Calculated properties

intermetallic SrRhZnAl2 (I4mm) by HSEsol => bulk modulus K 72 GPa
F6 In1 K1 Na1 Rb1 (F-43m) by PET-MAD-S 1.6 (machine-learned potential) => modulus of rigidity (Hill average) 23.23 GPa, modulus of elasticity (Hill average) 59.43 GPa, highest zone-center phonon frequency of the computed cell 525.1 cm-1, ν_VRH 0.279, polycrystalline longitudinal sound velocity 4.390 km/s, polycrystalline transverse sound velocity 2.429 km/s
intermetallic La2Ni3Sn (P-6m2) by DFT (LDA) => near-Fermi-level density of states (DOS, window half-width ≈ 0.2 eV) 0.735 states/eV per atom
Ru2Ni (P-62m) by DFT-r2SCAN => room-temperature resistivity 26 uOhm cm
intermetallic VMo (Imma) by optB88-vdW => near-Fermi-level density of states (DOS, window half-width ≈ 0.2 eV) 0.729 states/eV per atom, ⟨vF⟩ 5.088 10⁵ m/s
Cd1 Mg2 S2 Se1 (R3m), at 4 GPa by PET-OMat-S+D3(BJ) (machine-learned potential) => frequency of the lowest Γ-point optical mode (negative values denote imaginary frequencies) 31.90 cm-1
thallium scandium fluoride TlScF6 (R-3), +3.6% uniaxial strain along [0001], other dimensions held by DFT-PBEsol (remark: without LO-TO splitting) => highest-frequency Γ mode without LO–TO splitting 579 cm-1
RuIr3 (Cmmm) by HSE12 => near-Fermi-level density of states (DOS, window half-width ≈ 0.2 eV) 0.633 states/eV per atom, ⟨vF⟩ 8.510 10⁵ m/s
Bi2 Ge1 Se6 Si1 (P31m) by DFT (LDA) (remark: doubtful: the gap is so narrow that the bands may be inverted) => harmonic mean of the directional hole effective masses 0.212 m0
Hf2 P1 Se2 (R-3m) by BEEF-vdW => C33 21.48 GPa, C44 5.23 GPa, ν_VRH 0.236
magnesium cadmium zinc selenide Mg2Cd2ZnSe5 (Imm2) by SevenNet-0 (machine-learned potential) => E_f -0.9 eV per atom
Ba4 Cl1 Sb1 Te2 (I4/mmm) by DFT-PBEsol => harmonic mean of the directional hole effective masses 0.308 m0, modulus of rigidity (Hill average) 16.61 GPa, modulus of elasticity (Hill average) 41.81 GPa, C11 76.12 GPa, C12 8.05 GPa
magnesium cadmium zinc telluride MgCd2Zn2Te5 (I-4m2) by PET-MAD-S 1.6 (machine-learned potential) => frequency of the lowest Γ-point optical mode (negative values denote imaginary frequencies) 31.65 cm-1
C2 Si1 V2 W1 (P63/mmc) by PET-OMat-S (machine-learned potential) => C44 152.3 GPa, ν_VRH 0.263, polycrystalline longitudinal sound velocity 6.779 km/s, polycrystalline transverse sound velocity 3.842 km/s, θD from elastic constants 568.4 K
In3 Na1 Sb2 Te2 (P-4m2) by DFT-PBEsol => frequency of the lowest Γ-point optical mode (negative values denote imaginary frequencies) 24.78 cm-1
Cl1 K2 Li1 O1 (P4/mmm) by PET-MAD-S 1.6 (machine-learned potential) => volume 21 Å3/atom